| Compound | Case | Method | Remark | Result |
|---|---|---|---|---|
| hydroxyl-terminated α-Al2O3(0001) at a bridging OH coverage of 15.3 nm⁻² | C atom (bonded to 2 H, C and Zn; one of 2 alike) of intact adsorbed ZnEt2, coverage 0.73 per nm² | HSE06 ΔSCF on r2SCAN+rVV10 geometries | its lab check passed, but had no case like this | C 1s binding energy (referenced to the vacuum level of the adsorbate-free surface, calibrated to one measured line) 287.87 eV |
| Cl-transfer step from adsorbed ZnCl2 to the Cu(111) surface, ZnCl2* → ZnCl* + Cl* | - | optB88-vdW//rev-vdW-DF2 | this method puts whole depositions too far uphill | reaction energy E_rxn, non-interacting separate adsorbates -0.26 eV |
| amorphous In-Ga-Zn oxide (In:Ga:Zn = 1:2:1) | O atom (bonded to 1 In, 1 Ga and 1 Zn; 1.55 Å from the defect) at interstitial H (charge -1; as a hydroxyl; nearest metals Ga at 2.3 Å, In at 2.4 Å, Ga at 2.6 Å, Zn at 2.6 Å and In at 2.6 Å) | r²SCAN | not checked against measurements; a learned potential made the glass; metals trap two of the electrons, and in HSE06 such forms are almost never as stable as charge +1; includes a lasting rearrangement of the glass; without the cell's charged background, about 0.2 eV higher per unit of positive charge; with the core hole its sign may differ | initial-state O 1s binding energy relative to the average for oxygen in the defect-free film -0.08 eV; initial-state oxygen 1s core-electron binding energy minus that of the same atom without the defect 0.20 eV |
| amorphous mixed oxide of indium, gallium and zinc in the atomic proportions 4:2:3 | Ga atom (neighbours O at 1.81, 1.83 and 1.85 Å; H at 1.64 Å; nearest metal Ga at 2.99 Å; 1.63 Å from the defect) at an O vacancy holding one H (charge +1; as H on metal; the missing O was bonded to 2 In and 1 Ga; nearest metals Ga at 1.6 Å, In at 2.1 Å, In at 2.9 Å, In at 3.1 Å and Ga at 3.2 Å) | r2SCAN ΔSCF | not checked against measurements; a learned potential made the glass; without the cell's charged background, about 0.2 eV higher per unit of positive charge | Ga 2p BE shift vs. mean Ga BE of the defect-free film 0.17 eV |
| Ga in place of one W atom 2.2 Å below the W(110) surface | - | rev-vdW-DF2 | - | signed vertical distance of Ga above the clean slab's top atoms -2.17 Å; shift of Ga from its lattice site 0.01 Å; Ga–W NN distance 2.75 Å; net charge on gallium (Bader partitioning) 0.02 e; maximal displacement magnitude among host atoms 0.07 Å |
| rutile-type TiO2 with 2 Ga and 1 Mo substituted on the Ti sublattice per 8-formula-unit cell | lowest arrangement found, stress-free, space group Imm2, the ideal rutile cell's axes a ≤ b | LDA | the same calculation in r2SCAN+rVV10 missed its lab check; the cell is polar, so this may be a frozen ferroelectric's response; undoped rutile TiO2 comes out much too soft | wavenumber of the soft transverse optical phonon polarised along a 76 cm⁻¹; soft-mode frequency along the b axis 76 cm⁻¹; soft-mode frequency along the c axis 131 cm⁻¹; ratio of the soft-mode dielectric strength to the ionic permittivity along a 0.45; Δε_soft/ε_ion along b 0.45; Δε_soft/ε_ion along c 0.39 |
| gas-phase CF3OCH3 fragmentation yielding CF3O and CH3 | parent molecule: methyl trifluoromethyl ether | r2SCAN-D4//ωB97X-D3(BJ) | not checked against measurements | bond dissociation energy at 0 K 3.76 eV |
| surface reaction cyclo[C(CHCH2)CHCHCHCH](ads) → cyclo[C(CHCH)CHCHCHCH](ads) + H(ads) on Ir(211) | - | r2SCAN+rVV10//rev-vdW-DF2 | not checked against measurements | reaction energy E_rxn, non-interacting separate adsorbates -0.02 eV |
| Al2O3 on GaAs(001) (Ga-term.) | Ga atom (bonded to 3 O at 1.93 to 2.09 Å and 2 As at 2.58 to 2.64 Å; 0.1 Å into the GaAs from the interface) in a stack | PBEsol ΔSCF on HSE06 geometries | atoms' shifts narrowly missed their lab check; one small model of the interface | EB − ⟨EB⟩ for Ga 2p (average taken inside the GaAs) 0.40 eV; ΔEB(Ga 2p, initial state) relative to the GaAs interior mean -0.39 eV; total minus initial-state Ga 2p core-level shift (both relative to the mean line inside the GaAs) 0.79 eV |
| clean GaN(11-20) surface | reaction In (adatom) + Ga (top layer) → In (top layer) + Ga (adatom) (an adatom's exchange into the top layer), 1.14 nm² cell | transition-state theory on HSE06-D3(BJ)//r2SCAN+rVV10 | not checked against measurements; its electronic state is in doubt | log10 k (k in s⁻¹) at 700 °C 0.9; log10 k (k in s⁻¹) at 900 °C 2.9; log10 k (k in s⁻¹) at 1100 °C 4.4 |
| substitutional As on the S site in freestanding 2H-MoS2 monolayer | - | r2SCAN+rVV10 | not checked against measurements | formation energy in the 0 charge state from solid As and α-S 2.25 eV |
| the gas-phase ion-pair formation e⁻ + Zr(OH)3 → Zr(OH)2⁺ + OH⁻ + e⁻ | - | B2GP-PLYP-D3(BJ)//ωB97X-D3(BJ) | not checked against measurements | thermochemical onset at 0 K 10.13 eV |